Calculated properties

r2SCAN meta-GGA run on AgGa4Al3 (P-1, triclinic) finished: density of states within about 0.4 eV of the Fermi level = 0.374 states/eV per atom
HSE06 hybrid DFT run on Mo4Ni3 (P6/mmm), Cu substituting for Ni, 16.7% Cu (remark: doubtful: the cells may differ in a second way, such as a distortion that only some of them made, so their differences needn't come from the stated change) finished: density of states within about 0.4 eV of the Fermi level = 0.706 states/eV per atom
BEEF-vdW run on Mg3Pd4Al (I4/mmm, tetragonal), v_Mg^× center (14-fold site), 32-atom cell finished: density of states within about 0.4 eV of the Fermi level = 0.374 states/eV per atom
optB88-vdW run on Ru6CoAg (P4/mmm) finished: density of states within about 0.4 eV of the Fermi level = 1.341 states/eV per atom
r2SCAN meta-GGA run on Au12AgIn3 (Amm2, orthorhombic), Ag_In^× center (site 1 of 2), 32-atom cell finished: density of states within about 0.4 eV of the Fermi level = 0.293 states/eV per atom
HSE06 hybrid DFT run on Co6LiZnGa4 (I4/mmm, tetragonal) finished: density of states within about 0.4 eV of the Fermi level = 0.284 states/eV per atom, energy of mixing from Co3ZnGa2 and Co3LiGa2 in the P4/mmm structure = 93.62 meV/atom
MVS run on LaPtGeSi (P2_1/m, monoclinic) finished: density of states within about 0.4 eV of the Fermi level = 0.335 states/eV per atom
r2SCAN meta-GGA run on americium oxybromide (AmOBr), Y_Am center in a sheet, 12.5% Y (remark: doubtful) finished: density of states within about 0.4 eV of the Fermi level = 0.697 states/eV per atom, spin polarisation near the Fermi level = 100 %
BEEF-vdW run on Ti4CoCu3 (P4mm, tetragonal) finished: density of states within about 0.4 eV of the Fermi level = 0.890 states/eV per atom
SOGGA11 run on Pd13Ag3 (Amm2), Au substituting for Pd (site 5 of 7), 1 in 26 finished: density of states within about 0.4 eV of the Fermi level = 1.399 states/eV per atom
r2SCAN meta-GGA run on IrCuZn6 (Pmm2, orthorhombic), Ni_Cu center, 1 in 4 finished: density of states within about 0.4 eV of the Fermi level = 0.286 states/eV per atom
DFT-LDA run on Au5InGe (P4/mmm, tetragonal), Sn_In center, 1 in 4 finished: density of states within about 0.4 eV of the Fermi level = 0.325 states/eV per atom
DFT (PBEsol) run on hexagonal tungsten carbide (P-6m2, hexagonal), Si_C center, 12.5% Si finished: density of states within about 0.4 eV of the Fermi level = 0.204 states/eV per atom
r²SCAN+rVV10 run on ZrPd14Au (P4/mmm, tetragonal) finished: density of states within about 0.4 eV of the Fermi level = 1.131 states/eV per atom
DFT (PBEsol) run on BaSrPt8B2 (P6/mmm), Ga substituting for B, 1 in 6 finished: density of states within about 0.4 eV of the Fermi level = 0.509 states/eV per atom
DFT (PBEsol) run on Sc2PdCuAl4 (Amm2, orthorhombic), Nb_Sc center (next to 10 Al and 3 Cu), 1 in 8 finished: density of states within about 0.4 eV of the Fermi level = 0.409 states/eV per atom
HSE06 hybrid DFT run on Ni4AuAl3 (P4/mmm, tetragonal), Zn_Al center (site 1 of 3), 1 in 12 finished: density of states within about 0.4 eV of the Fermi level = 0.362 states/eV per atom
optB86b-vdW run on CrW5Pt2 (P-4m2, tetragonal) finished: density of states within about 0.4 eV of the Fermi level = 0.968 states/eV per atom, spin polarisation near the Fermi level = -5.55 %, largest spin moment on one atom = 0.806 μB
TM run on Pd3S (Cmcm, orthorhombic), Cd_Pd center (10-fold site), 1 in 24 finished: density of states within about 0.4 eV of the Fermi level = 0.531 states/eV per atom
HSE06 hybrid DFT run on Zr5InPb3 (P6_3/mcm, hexagonal), Zn_In center, 1 in 4 finished: density of states within about 0.4 eV of the Fermi level = 0.523 states/eV per atom
DFT-LDA run on HfZr2Zn3 (P4/mmm, tetragonal), v_Zr^× center, 24-atom cell finished: density of states within about 0.4 eV of the Fermi level = 0.772 states/eV per atom
r²SCAN+D3(BJ)-ATM run on Nb4V2CN5 (P3m1) finished: density of states within about 0.4 eV of the Fermi level = 0.325 states/eV per atom
vdW-DF3-opt1 run on V2Pd (Fd-3m, cubic), Va_V^× center, 24-atom cell (remark: doubtful: the average over energy may be far from the value at the Fermi level itself, and can even change the other way) finished: density of states within about 0.4 eV of the Fermi level = 1.027 states/eV per atom
N12 run on Ag4Ga3 (Fmm2) finished: density of states within about 0.4 eV of the Fermi level = 0.338 states/eV per atom